First-principles data

Formula  System  Method  Computed band gap [eV]
CuFeCl4  sheet, -0.5% biaxial strain in its plane  DFT (PBEsol)  0.00